VAuAl in Cmcm was studied in r2SCAN+D3(BJ)-ATM, where its average volume per atom equals 15.7 Å^3/atom. Within DFT-PBEsol, Cd3HgS2Te2 in P3m1 (-1% uniaxial strain along [0001]) is found to have an average volume per atom of 29.2 Å^3/atom. AsGe<sub>2</sub>Hg<sub>2</sub>P<sub>3</sub> in #5 was studied in N12, where its average volume per atom equals 22.7 Å^3/atom. As<sub>2</sub>In<sub>4</sub>NP in #38 was studied in DFT-r2SCAN, where its average volume per atom equals 24.2 Å^3/atom.